{"compound": "AlN", "system": "pair made of a substitutional C impurity at the N site and a N vacancy defect, charge +2, Cs symmetry, local vibrational mode: the only one", "method": "HSE06 at r²SCAN's lattice", "remark": "may lie within the host's longitudinal optical band", "harmonic wavenumber [cm-1]": 928}
{"compound": "splitting of adsorbed MoOBr₃ into adsorbed MoBr₃ and one oxygen adatom on the silicon-terminated (101̄1) plane of hexagonal MoSi₂", "method": "harmonic transition-state theory on rev-vdW-DF2", "remark": "this method missed its lab check on barriers; the surface itself rearranges; further bonds break past the saddle", "log10 of the forward rate constant in s⁻¹ (200 °C)": 3.6, "log10 of the forward rate constant in s⁻¹ (300 °C)": 5.2, "log10 of the forward rate constant in s⁻¹ (400 °C)": 6.4, "log10 of the backward rate constant in s⁻¹ (300 °C, per site at unit coverages)": 4.6}
{"compound": "ZrO₂:N,Cl in the polar Pca21 orthorhombic phase, 1.56% N and 1.56% Cl anion-site substitution", "system": "stress-free, Zr32O62NCl cell, uniform polarization reversal through the tetragonal structure", "method": "r²SCAN+rVV10", "remark": "this method missed its lab check; real films switch at far lower fields", "intrinsic coercive field from the path's steepest slope (forward) [MV/cm]": 11.0, "intrinsic coercive field from the path's steepest slope (backward) [MV/cm]": 10.4}
{"compound": "the third intermediate in the aqueous cleavage of the Si-N bond of Si(NHSiH3)(NH2)2-NH2 (a cluster model of silicon nitride) by HF with H3PO4", "system": "3 further explicit waters, etchant at 1 mol/L, its parts already together, associative path; at this point: adduct", "method": "B3LYP-D4/C-PCM", "Si-N distance (bond to the leaving group) [Å]": 1.972}
{"compound": "Ge interstitial in a-Ir₄₅Ta₅₅", "system": "relaxed from the largest voids, mean over sites", "method": "RPBE on r²SCAN geometries", "remark": "the same calculation in r2SCAN missed its lab check; a learned potential made the glass; some hops end in hardly any well; single hops understate the barrier to diffusion", "barrier of the easiest single hop [eV]": 1.14}
{"compound": "the gas-phase ligand exchange ReF6 + AlI3 → ReF5I + AlFI2", "method": "PW6B95-D3(BJ)//ωB97X-D3(BJ)", "remark": "not checked against measurements; strong spin-orbit coupling is left out", "transition-state enthalpy at 298 K (relative to the separated reactants, doublet path, step 2 of 2) [kJ/mol]": -25.2}
{"compound": "the reaction Al(CH3)3* → Al(CH3)2* + CH3* on Al/Ir-terminated IrAl(110) precovered with 7.8 Cl per nm²", "system": "1.02 nm² cell", "method": "optB88-vdW//rev-vdW-DF2", "remark": "the same calculation in rev-vdW-DF2 missed its lab check on clean surfaces' barriers; the layer rearranges into a higher form than its reference, and a lower one may exist; any barrier to entering the layer is left out; only an estimate, as no saddle converged", "energy of the transition state relative to the gas-phase reactant [eV]": -0.66}
{"compound": "clean Si0.25Ge0.75(001)-2×1", "system": "band of the bend of SiH bonded to two Ge and Si (the lower in wavenumber of 2 such; one mode per cell) at the reacting site after the step BH3(g) → BH2* + H* (at the two atoms of one dimer (bare Si and bare Si)), 2.5 nm² cell", "method": "r²SCAN+rVV10", "remark": "the product may have lower forms", "harmonic wavenumber [cm-1]": 562, "harmonic wavenumber with D in place of H [cm-1]": 434}
{"compound": "amorphous In-Ga-Zn-O (In:Ga:Zn = 2:3:1)", "system": "Ga atom (bonded to 4 O at 1.81 to 1.89 Å), defect-free, quenched sample 5", "method": "LAK on r²SCAN geometries", "remark": "such values missed their lab check; a learned potential made the glass; the sign means little, as η is near 1", "quadrupole coupling C_Q of ⁷¹Ga [MHz]": 21.1}
{"compound": "c-In₂O₃", "system": "pair made of a substitutional Mg impurity at the In site and an In vacancy defect, on the In site with 6 O neighbours at a mean 2.18 Å and the In site with 6 O neighbours at a mean 2.19 Å, net spin 3 μB at charge +1 and 2 μB at charge 0", "method": "HSE06", "remark": "the same atoms are lower as another defect; such values missed their lab check", "relaxation energy (charge +1, from the geometry of charge 0) [eV]": 0.73, "Huang Rhys factor (charge +1, from the geometry of charge 0)": 22, "effective phonon energy (charge +1, along the +1/0 configuration coordinate) [meV]": 26, "relaxation energy (charge 0, from the geometry of charge +1) [eV]": 1.07, "Huang Rhys factor (charge 0, from the geometry of charge +1)": 31, "effective phonon energy (charge 0, along the +1/0 configuration coordinate) [meV]": 30}
{"compound": "initially bare Ge(100), with buckled dimers (p(2×2)), then modified (added Cl: 3.1 per nm²)", "system": "recoil ejection of Cl from the surface, kick along the outward normal to the Cl atom, which has 1 Cl-Ge bond to the surface and is outermost, 1.28 nm² cell at 0 K", "method": "PBEsol on r²SCAN geometries", "remark": "the same calculation in r2SCAN missed its lab check on differences between elements' cohesive energies", "frozen-atom removal energy (to take neutral Cl far away with every atom frozen) [eV]": 3.82}
{"compound": "InGaZnO₄ in the amorphous phase", "system": "In atom (bonded to 6 O; 3.73 Å from the defect) at an O vacancy with one H 2.7 Å away (charge -1; as H on metal; the missing O was bonded to 1 In and 2 Zn; the metals nearest to the vacant site are Zn at 1.2 Å, Zn at 1.8 Å, In at 2.3 Å, Ga at 2.9 Å and Ga at 2.9 Å)", "method": "r2SCAN", "remark": "such values missed their lab check, which had only other elements; a learned potential made the glass; metals trap two of the electrons, and in HSE06 such forms are almost never as stable as charge +1; the sign means little, as η is near 1", "quadrupole coupling C_Q of ¹¹⁵In [MHz]": -297, "field-gradient asymmetry η": 0.95}
{"compound": "a free-standing (011) film of 8 cation layers cut from polar orthorhombic (Pca21) HfO2", "system": "polar axis c, with 1 HF taken up on each face per 37 Å² cell", "method": "r²SCAN+rVV10", "remark": "not checked against measurements; includes the effect of the field from its faces' net charge; the bare film is only metastable; it may have no barrier to the lower form; only metastable", "energy change from the bare film (per HF taken up, negative if favorable) [eV]": -2.709}
{"compound": "As₂Se₃ glass", "system": "reaction As-Se + H2 → As-H + H-Se of one molecule with one As-Se bond, at one 2.46 Å bond picked as typical, with the attacked As bonded to 3 Se, and the leaving Se to 1 Se and 1 As at an angle of 108° to the bond, with the molecule beside it, before it reacts", "method": "r²SCAN+rVV10", "remark": "a learned potential made the glass", "Bader charge of the attacked As [e]": 0.55, "Bader charge of the leaving Se [e]": -0.16, "Bader charge of the molecule's attacking H [e]": 0.01, "Bader charge of the transferred H [e]": -0.06}
{"compound": "Si dangling bond (backed by one Ge, one O and one Si) with P in place of the Si near the interface of SiO2 on Si0.5Ge0.5(001) strained to Si", "system": "0.7 Å into the Si0.5Ge0.5 from interface 2", "method": "HSE06", "remark": "one site in one model; shallow levels aren't counted", "stable charge across the gap of Si0.5Ge0.5 [e]": 0.00}
{"compound": "rutile TiO₂", "space_group": "P4₂/mnm", "system": "pair made of a substitutional F impurity at the O site and a substitutional F impurity at the O site, charge +1, spin 1/2, about C1 symmetry, nucleus: O with 3 Ti at 1.86 to 2.04 Å, 2.04 Å from the atom with the most spin", "method": "DD-PBE0 on HSE06 geometries", "remark": "this charge is never the stable one", "isotropic ¹⁷O hyperfine coupling a [MHz]": 4.88, "axial ¹⁷O hyperfine coupling b (A∥ = a + 2b) [MHz]": -2.22, "net spin on the atom (in its Voronoi cell) [electrons]": 0.013}
{"compound": "Re", "space_group": "P6₃/mmc", "system": "K substitutional", "method": "r2SCAN", "remark": "not checked against measurements; may not be converged with the cell's size", "solution energy (against bulk K) [eV]": 7.85}
{"compound": "amorphous In-Ga-Zn-O (In:Ga:Zn = 1:1:4)", "system": "O atom (neighbours Zn at 1.90 Å (which has 4 O), Zn at 1.95 Å (4 O), Zn at 1.97 Å (4 O), Zn at 2.10 Å (4 O); 3.32 Å from the defect) at an O vacancy with one H 2.2 Å away (charge 0; as H on metal; the missing O was bonded to 4 Zn; the metals nearest to the vacant site are Zn at 1.5 Å, Zn at 2.3 Å, Zn at 2.9 Å, Zn at 3.1 Å and Zn at 3.2 Å)", "method": "r2SCAN", "remark": "not checked against measurements; a learned potential made the glass; it may ionize in a larger cell; this form is never the stable one in HSE06", "isotropic ¹⁷O hyperfine coupling [MHz]": -46.1, "principal ¹⁷O hyperfine value (smallest in size) [MHz]": -39.7, "principal ¹⁷O hyperfine value (middle in size) [MHz]": -40.0, "principal ¹⁷O hyperfine value (largest in size) [MHz]": -58.7}
{"compound": "Si(111) surface with every top-layer Si capped by one OH, after 2.6 OH per nm² are exchanged for F", "system": "reaction OH(surface) + HF(g) → F(surface) + H2O(g), 1.15 nm² cell", "method": "HSE06//r²SCAN+rVV10", "remark": "r2SCAN+rVV10 missed its lab check on metals", "mean reaction energy (from zero up to this coverage) [eV]": -0.34, "mean reaction energy (from 0.9 per nm² up to this coverage) [eV]": -0.35}
{"compound": "the reaction Ir(Me-amd)(CO)2* → Ir(CH3NC(CH3)NCH2)(CO)2* + H* on Ir(111) precovered with 15.5 Zn per nm²", "system": "1.61 nm² cell, Me-amd: N,N'-dimethylacetamidinate", "method": "RPBE//rev-vdW-DF2", "energy of the transition state relative to the gas-phase reactant [eV]": 2.54, "energy of the transition state less that on the clean surface, both relative to the gas [eV]": 2.72}
{"compound": "SiF₃CH₃(a) → CH₃(a) + SiF₃(a) on the platinum (111) surface", "method": "harmonic transition-state theory on RPBE//rev-vdW-DF2", "log10 of the backward rate constant in s⁻¹ (300 °C, per site at unit coverages)": -6.7, "log10 of the reaction probability per collision from the gas (300 °C)": -20.7}
{"compound": "Y-O bond breaking by HCl(aq) in Y₂O₃ modeled as an Y(OH)F(H₂O)-OY(OH)₂(H₂O) cluster", "system": "3 further explicit waters, etchant at 1 mol/L, its parts already together, a path on which the metal first binds the new group", "method": "PBE0-D3(BJ)/SMD//B3LYP-D4", "remark": "this method missed its lab check; includes the metal's uptake of water; the metal may hold too few waters; forms with a further bridge, which can be much lower, were left out", "Gibbs energy of the reactant complex relative to the separated reactants (25 °C) [kJ/mol]": -124.7, "Gibbs energy of the first transition state relative to the separated reactants (Y-Cl forms, 25 °C) [kJ/mol]": -101.2}
{"compound": "a free-standing (010) film of 6 cation layers cut from polar orthorhombic (Pca21) ZrO2", "system": "polar axis c, with 2 NH3 taken up on each face per 27 Å² cell", "method": "HSE06 on r²SCAN+rVV10 geometries", "remark": "not checked against measurements; sensitive to the arrangement of H; the k-mesh can miss a band edge", "electron affinity (from the bulk band edge, mean of both faces) [eV]": -0.29}
{"compound": "the aqueous cleavage of the Si-O bond of SiF3-OAl(OH)2(H2O) (a cluster model of a silicate of Al) by water (helped by H3PO4)", "system": "3 further explicit waters, etchant at 1 mol/L, associative path", "method": "ωB97M-V/C-PCM//B3LYP-D4", "remark": "this method missed its lab check; includes the metal's uptake of water; the metal may hold too few waters; forms with a further bridge, which can be much lower, were left out", "Gibbs energy of the reactant complex relative to the separated reactants (25 °C) [kJ/mol]": -29.8, "Gibbs energy of the first transition state relative to the separated reactants (Si-O forms and H transfer, 25 °C) [kJ/mol]": -16.7, "Gibbs energy of the first intermediate relative to the separated reactants (adduct, 25 °C) [kJ/mol]": -27.4, "Gibbs energy of the second transition state relative to the separated reactants (Si-O forms and H transfer, 25 °C) [kJ/mol]": 26.5, "Gibbs energy of the second intermediate relative to the separated reactants (adduct, 25 °C) [kJ/mol]": -24.8, "Gibbs energy of the third intermediate relative to the separated reactants (adduct, 25 °C) [kJ/mol]": -15.0}